ordered TiNbSe$_{0.5}$S$_{0.5}$ [Imma, no. 74], under +3.38% shear between [010] and [001] by r2SCAN+D3(BJ) => ⟨d$_{NN}$⟩ 2.559 Å, shortest center-to-vertex distance in the Nb coordination polyhedron 2.577 Å, maximum first-shell Nb–neighbour separation r$_{max}$ 3.326 Å